crystal	space group	system	experiment	method	remark	result
I18 Pb8 Tb18 W1	No. 8	spin polarization neglected	-	r2SCAN+rVV10	-	energy of formation -1.15 eV/atom
B2 O6 S1	No. 72	-	-	HSE	-	theoretical band gap 8.81 eV
MgAl₂O₄ (magnesium aluminate)	No. 91	(110) slab	-	r²SCAN	-	ionization energy 6.44 eV
LiBiO3	R-3	-	LiBiO3 (Pccn): optical gap 1.8 eV (diffuse reflectance)	HSE	-	theoretical least direct gap 2.87 eV; theoretical band gap with spin-orbit coupling 2.71 eV
Bi1 C3 Cu1 Hg1 Ti6 (0001) surface	No. 160	-	-	the study of adsorption in HSE06+D4 (starting from r2SCAN's structures)	on one of two sides that nearly tie	adsorption energy of H by HSE06+D4 -1.14 eV
N18 Na8 Ta9	No. 12	-	-	r²SCAN	-	volume 12.3 Å³/atom
Bi4 Mg1 Ni2 Y3 (011̄5) surface	No. 160	spin polarization neglected	-	r2SCAN+rVV10	-	surface energy 1.02 J/m2
Be3 S24 Zn22	No. 1	-	-	HSE	-	theoretical band gap 2.90 eV
B2 Ca1 Ge1 O6	No. 167	-	-	r²SCAN	-	shear modulus 64 GPa; Young's modulus 168 GPa
C1 Ca1 Hf1 N2 O1 Y2	No. 129	-	-	r²SCAN	-	volume 13.9 Å³/atom
Co1 Pa1 Sn1	No. 216	-	-	r²SCAN	-	bulk modulus 134 GPa
CdGa2O4	Pnma	-	-	HSE	-	net moment 0.00 μB/atom
ordered MgSe₀.₂S₀.₈	No. 166	-	-	HSE06+D3	-	theoretical least direct gap 4.11 eV; density 3.17 g/cm³
Cl1 F2 Sn1	No. 8	-	-	r2SCAN+rVV10	-	energy of formation -2.17 eV/atom
Nb4W2AgBi	Cmcm	-	-	r²SCAN	-	energy of formation 0.09 eV/atom
TiSi₂ (titanium disilicide)	No. 141	(110) slab	TiSi2 (Fddd): work function 3.95 eV	r²SCAN	-	work function 4.24 eV
Hf1 Lu2 O5	No. 62	-	-	r²SCAN	-	density 9.58 g/cm³; energy above competing phases 63 meV/atom; cohesive energy 7.45 eV/atom
Co4Ru2OsGa5	P4/mmm	-	-	r²SCAN	-	net moment 0.01 μB/atom
Al2 Ga1 Ta1	No. 139	-	-	r²SCAN	-	net moment 0.00 μB/atom
As1 Cd2 Se2 Y1	No. 164	V_{Se}⁰	-	r2SCAN+rVV10	-	change of the net moment by a vacancy 0.00 μB
Ca16 O48 Sn15 W1	No. 146	-	-	B3LYP	-	volume 13.7 Å³/atom
B8 La7 Pt20	No. 139	-	-	r²SCAN	-	energy of formation -0.92 eV/atom
C1 Si3 Ta2 Zr3 (112̄2) surface	No. 193	-	-	r²SCAN	-	surface energy 2.40 J/m2
N8 Na8 Sr1 W2 Zn1	No. 5	-	-	HSE	-	volume 15.2 Å³/atom
SrB₆O₁₀ (strontium hexaborate)	No. 4	-	-	HSE	-	theoretical least direct gap 9.48 eV
B1 Mo1 Re2	No. 63	-	-	phonons alone in PBEsol, at 300 K	-	mean free path of electrons at 300 K 4.7 nm
Be₂C (beryllium carbide)	No. 225	-	-	the study of doping limits (r2SCAN+rVV10, against HSE06's band edges)	-	p-type doping limit above the valence-band top -0.77 eV; n-type doping limit below the conduction-band bottom 0.35 eV
Mg3CdO4	Pmmm	-	-	HSE	-	theoretical least direct gap 4.39 eV; theoretical band gap with spin-orbit coupling 3.43 eV
NaLi2Sb	Fm-3m	-	-	HSE	-	theoretical least direct gap 2.49 eV; theoretical band gap with spin-orbit coupling 1.02 eV
Al1 Co1 Si1 (101) surface	No. 62	spin polarization neglected	-	r²SCAN	-	surface energy 0.98 J/m2
Al6 Be1 Co2 O12	No. 166	-	-	r2SCAN+U	-	largest atomic moment 2.48 μB; lead of parallel spins over the best other order -9 meV per magnetic atom
CaMgAl2Si2N6	Pc	(101) surface	-	r²SCAN	may be polar	surface energy 1.98 J/m2